DFT results

Task: estimate the r2SCAN result for Li2Al2TiSi3O12 (001) (P2_1).
Answer: H2O adsorption energy with the functional used in this calculation -0.47 eV

Q: What does r2SCAN+rVV10 give for beta-MgMoO4 (110)?
A: The H2O adsorption energy with the functional used in this calculation is -0.75 eV.

Task: estimate the r2SCAN+rVV10 result for RbReO4 (010) (Pbcn).
Answer: H2O adsorption energy with the functional used in this calculation -0.49 eV

Q: What does r2SCAN give for NaLi2NbSi4O12 (001) (P2_1)?
A: The H2O adsorption energy with the functional used in this calculation is -0.49 eV.

Q: What does r2SCAN give for the (01-12) surface of GaVO4 (P3121) (slab: large)?
A: The H2O adsorption energy with the functional used in this calculation is -1.40 eV, the NH3 adsorption energy with the functional used in this calculation is -1.77 eV and the adsorption energy of H2O relative to that of NH3 using the run's exchange-correlation functional is 0.37 eV.

Q: What does r2SCAN give for Sr2MnTaO6 (001) (I4/m)?
A: The H2O adsorption energy with the functional used in this calculation is -0.99 eV.

Task: estimate the r2SCAN+rVV10 result for the (100) surface of RbGa3Te4 (P2/m).
Answer: H2O adsorption energy with the functional used in this calculation -0.72 eV

Task: estimate the r2SCAN result for AgCr2F7 (10-1) (P-1).
Answer: H2O adsorption energy with the functional used in this calculation -1.98 eV